We ran PBE+D3(BJ) on TiCl4 in P2/c (on the lattice of HfCl4) (remark: doubtful) and found that its electron band mass is 6.38 mₑ.
We ran PBEsol on AlBN2 in P-4m2 (+2% biaxial strain in the (110) plane, other dimensions held) and found that its electron band mass is 0.42 mₑ.
When rhombohedral gallium phosphide in R-3m, no. 166 ((10-10)-plane biaxial strain: -2.4%, cell clamped out of plane) is calculated with LDA, the electron band mass is 0.25 mₑ. In the lab, unstrained GaP (zincblende, F-43m) shows an electron mass of 0.35 m_e (X minimum).
We ran PBE on NaHSO4 in P21/c (+3.6% shear strain between [100] and [010]) and found that its electron band mass is 0.56 mₑ.
We ran PBEsol on tetragonal BaPbZr2O6 in I4mm, no. 107 ((001)-plane biaxial strain: +1.6%, cell clamped out of plane) and found that its electron band mass is 0.60 mₑ.
When monoclinic Sc3Ga2AlN6 in Cm, no. 8 (under 8 GPa) is calculated with r2SCAN, the electron band mass is 0.73 mₑ.
We ran PBE on monoclinic ordered Cd0.25Zn0.75O in Cm, no. 8 and found that its electron band mass is 0.08 mₑ.
We ran revPBE on monoclinic ordered Sc0.25Ga0.5Al0.25N in Pm, no. 6 (+1% axial strain in the [010] direction) and found that its electron band mass is 0.27 mₑ.